First-principles data

According to PBEsol, monoclinic Mg<sub>3</sub>Y<sub>2</sub>Co<sub>2</sub> (P2/m) has a D(E) averaged from about 0.4 eV below to about 0.4 eV above E<sub>F</sub> of 0.853 states/eV per atom.

According to HISS, the (100) surface of La2TaN3O (Immm) (5.9 Å film) has a valence band maximum below the vacuum level of 3.42 eV.

At the HSE06 level, orthorhombic As<sub>2</sub>S<sub>5</sub> (arsenic(V) sulfide) (Fdd2) shows a calculated largest energy gap near the Fermi level of 3.103 eV and a calculated HOMO-LUMO energy gap ΔE<sub>HL</sub> of 3.103 eV. When As2S5 (amorphous) is measured, the optical gap is 2.2 eV (optical absorption edge).

According to r2SCAN, a substitutional Ga impurity at the In site (site 3 of 3) in orthorhombic In<sub>3</sub>N<sub>2</sub>P (Cmc2<sub>1</sub>) (1 out of 12) has an energy of substitution of -0.31 eV.

According to PET-OMat-S (machine-learned potential), tetragonal Ti<sub>2</sub>Co<sub>2</sub>Pd (P4/mbm) has a B<sub>0</sub> of 169 GPa.

According to PBEsol, the (110) surface of tetragonal Ti<sub>2</sub>MoCu (P4/mmm) (8.9 Å thick film) has a D(E) averaged from about 0.2 eV below to about 0.2 eV above E<sub>F</sub> of 1.029 states/eV per atom.

According to PBEsol, the (100) surface of monoclinic Ag<sub>7</sub>Cu<sub>2</sub> (C2/m) (13.0 Å thick film) has a work function Φ of 4.26 eV.

According to mBEEF, a substitutional In impurity at the Si site in tetragonal silicon disulfide (1 out of 16) has a total magnetic moment per cell of 0.998 μB and a highest spin magnetic moment among all atomic sites of 0.086 μB.

At the r2SCAN level, tetragonal Sr<sub>2</sub>IrN<sub>2</sub> (I4/mmm) shows a D(E) averaged from about 0.2 eV below to about 0.2 eV above E<sub>F</sub> of 0.659 states/eV per atom.

At the PET-OMAD-S (machine-learned potential) level, a neutral N interstitial in Ca9In4N (P-1) (28-atom cell, from the pure elements) shows a formation enthalpy of -1.85 eV.

At the r2SCAN+D3(BJ)-ATM level, a substitutional Ag impurity at the Mg site in rhombohedral CaMgTi<sub>2</sub>O<sub>6</sub> (R3) (1 out of 4) shows a total magnetic moment per cell of 1 μB and a highest spin magnetic moment among all atomic sites of 0.432 μB.

At the r2SCAN level, the (11-20) surface of hexagonal MnCuGa (P-6m2) (10.2 Å thick film) shows a calculated E<sub>g</sub> of 0.00 eV.